First-principles data

r2SCAN+rVV10 run on antipolar orthorhombic (Pbca) HfO2 with Mg on 6.25% of the cation sites and Mo on 6.25% of the cation sites, stress-free, one quasi-random Hf28Mg2Mo2O64 cell finished: average Bader charge per Mg atom = 1.78 e, average Bader charge per Hf atom = 2.73 e, average Bader charge per Mo atom = 2.86 e, average Bader charge per O atom = -1.34 e
r2SCAN+rVV10 run on Mg-doped m-Hf0.25Zr0.75O2 (P21/c), 6.25 cat% Mg, with 3.12% compensating O vacancies, stress-free, Zr23Hf7Mg2O62 SQS supercell, one configuration finished: average Bader charge per Mg atom = 1.77 e, average Bader charge per Zr atom = 2.68 e, average Bader charge per Hf atom = 2.72 e, average Bader charge per O atom = -1.36 e
r2SCAN+rVV10 run on tetragonal (P42/nmc) HfO2 with Mg on 6.25% of the cation sites and W on 6.25% of the cation sites, stress-free, one quasi-random Hf28Mg2W2O64 cell (remark: the tetragonal cell is distorted, and is tetragonal only on average) finished: average Bader charge per Mg atom = 1.77 e, average Bader charge per Hf atom = 2.73 e, average Bader charge per W atom = 3.14 e, average Bader charge per O atom = -1.35 e